Computed values

The (110) facet of AlOsMoLi [F-43m] (6.4 Å thin film) was studied in HSE06, where its calculated band gap Eg equals 0.0 eV.

Ti5GeSi2 [Ama2] was studied in r²SCAN+rVV10, where its DOS within ~0.4 eV of EF equals 0.639 states/eV per atom.

Within PBEsol+SOC, K at the Bi position (K_{Bi}) in rhombohedral bismuth iron oxide [R3c] (sublattice concentration 1/8) is found to have a total spin moment ms of the cell of 2.002 Bohr magnetons, a maximum local spin moment of 3.600 Bohr magnetons and a largest magnitude of the atomic orbital moment μL of 0.026 Bohr magnetons.

Within r²SCAN+rVV10, Si2Te [Cmcm] is found to have a unit-cell parameter a of 3.977 angstrom, a b lattice parameter of 20.36 angstrom, a lattice parameter c of 3.832 angstrom, a mass density of 3.934 g cm⁻³, an average nearest-neighbor distance ⟨dNN⟩ of 2.418 angstrom and a mean interlayer distance of 10.18 angstrom.